{"compound": "tetragonal Pd6CrY", "space_group": "P4/mmm", "method": "DFT-LDA", "remark": "not the ground state", "E_f [eV/atom]": -0.41}
{"compound": "tetragonal IrHf2Ge2", "space_group": "P4/mbm", "method": "GGA-PBEsol", "E_f [eV/atom]": -0.78}
{"compound": "trigonal Cu2Au7", "space_group": "P-31m", "method": "r2SCAN meta-GGA", "E_f [eV/atom]": 0.00}
{"compound": "orthorhombic Zn2Hg2MgTe5", "space_group": "Imm2", "method": "SevenNet-0+D3(BJ) (machine-learned potential)", "E_f [eV/atom]": -0.35}
{"compound": "Y2AuIr", "space_group": "Fm-3m", "method": "r2SCAN meta-GGA", "E_f [eV/atom]": -0.92}
{"compound": "hexagonal Sn2Ta", "space_group": "P6422", "method": "OFR2", "E_f [eV/atom]": 0.09}
{"compound": "Co6NiPd", "space_group": "Pm", "system": "Pm order with 67% unlike pairs", "method": "HSE06 hybrid DFT", "remark": "doubtful: it includes the strain energy of another functional's geometry", "E_f [eV/atom]": -0.09}
{"compound": "tetragonal Sn3AuSr", "space_group": "I4mm", "method": "SCAN", "remark": "doubtful: it includes the strain energy of another functional's geometry", "E_f [eV/atom]": -0.54}
{"compound": "LiVTe2", "space_group": "P-3m1", "method": "GGA-PBEsol", "E_f [eV/atom]": -0.42}
{"compound": "monoclinic IrTiSr2O6", "space_group": "C2/m", "method": "HSE06 hybrid DFT", "E_f [eV/atom]": -2.45}
{"compound": "Ga2Al2NSb3", "space_group": "Cm", "method": "r2SCAN meta-GGA", "E_f [eV/atom]": -0.18}
{"compound": "orthorhombic AgLi2NaI4", "space_group": "Aem2", "method": "PET-MAD-S 1.6+D3(BJ) (machine-learned potential)", "E_f [eV/atom]": -1.29}
{"compound": "monoclinic ScLu3Ca2O8", "space_group": "Cm", "method": "MS1", "remark": "doubtful: it includes the strain energy of another functional's geometry", "E_f [eV/atom]": -3.47}
{"compound": "hexagonal AgBaSb", "space_group": "P-6m2", "method": "GGA-PBEsol", "E_f [eV/atom]": -0.78}
{"compound": "NaHgPbSb", "space_group": "F-43m", "method": "r2SCAN meta-GGA", "E_f [eV/atom]": -0.22}
{"compound": "tetragonal Cu3Ni3Ir", "space_group": "I4mm", "method": "MACE-MPA-0 (machine-learned potential)", "E_f [eV/atom]": 0.09}
{"compound": "Pb2SnZr3O9", "space_group": "P4/mmm", "method": "LAK", "remark": "doubtful: it includes the strain energy of another functional's geometry", "E_f [eV/atom]": -2.72}
{"compound": "CoCuAl2", "space_group": "I4/mmm", "method": "WC", "E_f [eV/atom]": -0.41}
{"compound": "cubic GaNiPtLi", "space_group": "F-43m", "method": "RPA@r²SCAN", "remark": "doubtful: it includes the strain energy of another functional's geometry", "E_f [eV/atom]": -0.57}
{"compound": "monoclinic InScY6N8", "space_group": "P2/m", "method": "optB88-vdW", "remark": "doubtful: it includes the strain energy of another functional's geometry", "E_f [eV/atom]": -1.95}
{"compound": "trigonal Nb4HfSe7Te3", "space_group": "P3m1", "method": "OFR2", "remark": "doubtful: it includes the strain energy of another functional's geometry", "E_f [eV/atom]": -0.87}
{"compound": "cubic BiFePb2O6", "space_group": "Fm-3m", "method": "r2SCAN meta-GGA", "E_f [eV/atom]": -1.19}
{"compound": "rhombohedral Sb4S3", "space_group": "R-3m", "method": "r²SCAN+rVV10", "E_f [eV/atom]": -0.19}
{"compound": "orthorhombic LaSeI", "space_group": "Pnma", "method": "GGA-PBEsol", "E_f [eV/atom]": -1.78}
{"compound": "tetragonal Pd6MnZr", "space_group": "P4/mmm", "method": "PET-OMat-S (machine-learned potential)", "E_f [eV/atom]": -0.56}
{"compound": "Y3As2", "space_group": "R-3m", "method": "HSE06 hybrid DFT", "E_f [eV/atom]": -1.37}
{"compound": "cubic Cu3Li", "space_group": "Pm-3m", "method": "PET-MAD-S 1.6 (machine-learned potential)", "E_f [eV/atom]": -0.03}
{"compound": "monoclinic octachloronaphthalene", "space_group": "P21/c", "method": "r²SCAN+D3(BJ)", "E_f [eV/atom]": -0.08}
{"compound": "CdSnAsP", "space_group": "P1", "method": "PET-OMat-S (machine-learned potential)", "E_f [eV/atom]": -0.10}
{"compound": "trigonal B6P3AsSb2", "space_group": "P3m1", "method": "GAM", "E_f [eV/atom]": 0.17}
{"compound": "cubic AlIrNbLi", "space_group": "F-43m", "method": "RPA@r²SCAN", "E_f [eV/atom]": -0.68}
{"compound": "orthorhombic cobalt phosphosulfide", "space_group": "Pmn21", "method": "WC", "E_f [eV/atom]": -0.71}